crystal	system	theory	remark	result
NO adsorbed on Pt(111)	A = 1.29 nm²	harmonic free energies on rev-vdW-DF2	rough, and ignores reactions	equilibrium coverage at 200 °C and 10 Pa NO 9.3 per nm²; equilibrium coverage at 300 °C and 10 Pa NO 4.7 per nm²; equilibrium coverage at 400 °C and 10 Pa NO 4.7 per nm²
O(ad) layer on Sc/Si-terminated ScSi(010) (cell edges c < a < b)	A = 1.16 nm²	harmonic free energies on rev-vdW-DF2	not checked against measurements; rough, and ignores reactions; a lower bound, as no denser layer was counted	equilibrium coverage at 200 °C and 10 Pa O2 16.3 per nm²; equilibrium coverage at 300 °C and 10 Pa O2 16.3 per nm²; equilibrium coverage at 400 °C and 10 Pa O2 16.3 per nm²
PF3 adlayer on the Al-terminated NiAl(100) surface	A = 1.0 nm²	harmonic free energies on r2SCAN+rVV10//rev-vdW-DF2	not checked against measurements; rough, and ignores reactions; a lower bound, as no denser layer was counted	equilibrium coverage at 200 °C and 10 Pa PF3 3.0 per nm²; equilibrium coverage at 300 °C and 10 Pa PF3 3.0 per nm²; equilibrium coverage at 400 °C and 10 Pa PF3 3.0 per nm²
NH3 adlayer on the Al-terminated Al3Ti(110) surface	A = 1.4 nm²	harmonic free energies on rev-vdW-DF2	not checked against measurements; rough, and ignores reactions	equilibrium coverage at 200 °C and 10 Pa NH3 0.0 per nm²; equilibrium coverage at 300 °C and 10 Pa NH3 0.0 per nm²; equilibrium coverage at 400 °C and 10 Pa NH3 0.0 per nm²
PF3 adlayer on the Al-terminated RuAl(100) surface	A = 1.07 nm²	harmonic free energies on r2SCAN+rVV10//rev-vdW-DF2	not checked against measurements; rough, and ignores reactions; a lower bound, as no denser layer was counted	equilibrium coverage at 200 °C and 10 Pa PF3 2.8 per nm²
layer of fluorine atoms adsorbed on the silicon-terminated (021) face of ZrSi2 (indexed with c < a < b)	A = 0.92 nm²	harmonic free energies on r2SCAN+rVV10//rev-vdW-DF2	not checked against measurements; rough, and ignores reactions; a lower bound, as no denser layer was counted	equilibrium coverage at 200 °C and 10 Pa F2 18.6 per nm²; equilibrium coverage at 300 °C and 10 Pa F2 18.6 per nm²; equilibrium coverage at 400 °C and 10 Pa F2 18.6 per nm²
an adlayer of atomic Zn on Ru(0001)	1.02 nm² cell	harmonic free energies on r2SCAN+rVV10//rev-vdW-DF2	not checked against measurements; rough, and ignores reactions; a lower bound, as no denser layer was counted	equilibrium coverage (200 °C, under 10 Pa of Zn) 15.7 per nm²; equilibrium coverage (300 °C, under 10 Pa of Zn) 15.7 per nm²; equilibrium coverage (400 °C, under 10 Pa of Zn) 15.7 per nm²
atomic zinc adsorbed as a layer on Co(0001)	A = 0.85 nm²	harmonic free energies on optB88-vdW//rev-vdW-DF2	not checked against measurements; rough, and ignores reactions; a lower bound, as no denser layer was counted	equilibrium coverage (200 °C, under 10 Pa of Zn) 18.8 per nm²; equilibrium coverage (300 °C, under 10 Pa of Zn) 18.8 per nm²